First-principles data

4H-SiC, interstitial titanium atom (Ti(i)), 4H polytype, charge +1, spin 3/2, about C3v symmetry, nucleus: C with 4 Si at 1.86 to 1.89 Å, 3.94 Å from the atom with the most spin, mean of 3 alike by HSE06 hybrid DFT => carbon-13 contact hyperfine coupling 4.65 MHz, axial component b of the carbon-13 hyperfine tensor (A∥ = a + 2b) 0.31 MHz, site spin magnetisation (Voronoi-cell integration) 0.008 electrons, s contribution to the site's PAW-sphere spin magnetisation 0.002 electrons, atomic p spin population ρp (PAW sphere) 0.002 electrons